Simulation summary

Pb2TiSnO6 in P4/mmm by r2SCAN -> mh* (harmonic average over directions) 0.516 mₑ
ordered BaZr0.5Ti0.5O3 in P4/mmm, at 2 gigapascals by rev-vdW-DF2 (remark: doubtful) -> mh* (harmonic average over directions) 1.175 mₑ
La2NF2Br in P-6m2 by WC -> mh* (harmonic average over directions) 2.427 mₑ
B1 RbF, (110)-plane biaxial strain: -3%, cell clamped out of plane by PBE (remark: doubtful) -> mh* (harmonic average over directions) 2.663 mₑ
SiGe5N8 in Pm by SCAN (remark: doubtful) -> mh* (harmonic average over directions) 6.603 mₑ
CdZnPbGeO6 in R3, on the lattice of CdZnSnGeO6 by PBEsol (remark: doubtful) -> mh* (harmonic average over directions) 1.690 mₑ
ordered Sc0.125Ga0.5Al0.375N in Pm, uniaxial strain ∥ [100]: -3%, transverse dimensions constant by r2SCAN -> mh* (harmonic average over directions) 0.730 mₑ, E_strain 11.32 meV/atom, uniaxial stress (+ tensile, − compressive) -10.42 GPa
ordered Cd0.2Zn0.8S0.6Se0.4 in R3m by PBEsol -> mh* (harmonic average over directions) 0.336 mₑ, Hill shear modulus 27.14 GPa, VRH Young's modulus 71.92 GPa, c11 105.8 GPa, c12 51.78 GPa
BaSnHfTiO6 in F-43m by r2SCAN -> mh* (harmonic average over directions) 0.853 mₑ
ordered HgBr0.5I0.5 in I4mm, biaxial ε∥ = +2%, (110) plane by PBEsol -> mh* (harmonic average over directions) 0.644 mₑ, E_strain 5.106 meV/atom, average in-plane stress (tensile positive) 1.202 GPa
GaBP2 in P-6m2 by PBE -> mh* (harmonic average over directions) 0.660 mₑ
MgCdPbGeO6 in R3 by PBEsol -> mh* (harmonic average over directions) 1.845 mₑ
In3Al3P4As2 in Cm, -0.8% biaxial strain in the (010) plane by PBEsol -> mh* (harmonic average over directions) 0.306 mₑ, E_strain 1.303 meV/atom, average in-plane stress (tensile positive) -1.093 GPa
TiSnS4 in P3m1, uniaxial strain ∥ [11-20]: -2.25%, transverse dimensions constant by vdW-DF-C09 (remark: doubtful: the gap is so narrow that the bands may be inverted) -> mh* (harmonic average over directions) 0.202 mₑ
Ba2InNbO6 in P4/mmm by vdW-DF2 -> mh* (harmonic average over directions) 0.671 mₑ
TiSiO4 in C2, biaxial ε∥ = +2%, (001) plane by MS2 (remark: doubtful) -> mh* (harmonic average over directions) 1.860 mₑ
GeSi2O6 in C222, biaxial ε∥ = +3%, (001) plane by PBE (remark: doubtful) -> mh* (harmonic average over directions) 2.688 mₑ
TiSi2O6 in C222, in the SnSi2O6 lattice by AM05 -> mh* (harmonic average over directions) 2.268 mₑ
Ta2O5 in Cm, +1.5% shear, axes [100] and [010] by LDA (remark: doubtful: the differences between the cells may be largely numerical noise or rounding) -> mh* (harmonic average over directions) 2.140 mₑ
Hf2ZrSiO8 in I-4m2 by r2SCAN -> mh* (harmonic average over directions) 2.742 mₑ
vacancy-ordered double perovskite Cs2PdBr6 in Fm-3m by r2SCAN (remark: doubtful) -> mh* (harmonic average over directions) 1.372 mₑ
ScFeCl6, nanosheet, biaxially strained in plane by +1% by PBE (remark: doubtful) -> mh* (harmonic average over directions) 4.853 mₑ
LiGaMo2O8 in P-1, biaxial ε∥ = -1.2%, (010) plane by r2SCAN (remark: doubtful: two programs disagree under PBEsol) -> mh* (harmonic average over directions) 5.479 mₑ
Pb2O3 in Cmcm, -2% uniaxial strain along [100] by PBEsol -> mh* (harmonic average over directions) 1.199 mₑ, E_strain 3.967 meV/atom, uniaxial stress (+ tensile, − compressive) -4.065 GPa
CsLi6BiO6 in R-3m by revPBE+D3(BJ) -> mh* (harmonic average over directions) 1.744 mₑ
LaLuO3 in C2/m by PBE (remark: doubtful) -> mh* (harmonic average over directions) 2.286 mₑ
CuPt-ordered GaAlAs2 in R3m, -0.75% uniaxial strain along [0001] by r2SCAN -> mh* (harmonic average over directions) 0.232 mₑ, E_strain 0.579 meV/atom, uniaxial stress (+ tensile, − compressive) -1.044 GPa
SrYGaO4 in I4mm by PBE -> mh* (harmonic average over directions) 1.587 mₑ
SrMg2Sb2 in P-3m1 by PBEsol -> mh* (harmonic average over directions) 0.218 mₑ
Ba3SnNb2O9 in P-3m1 by PBEsol -> mh* (harmonic average over directions) 0.493 mₑ
ordered Zn0.5Cd0.5In2Se4 in C2, uniaxial strain ∥ [001]: +1%, transverse dimensions constant by r2SCAN -> mh* (harmonic average over directions) 0.359 mₑ, E_strain 0.447 meV/atom, uniaxial stress (+ tensile, − compressive) 0.605 GPa
BaTeF6 in Fdd2, -1% uniaxial strain along [010] by PBEsol (remark: doubtful) -> mh* (harmonic average over directions) 4.840 mₑ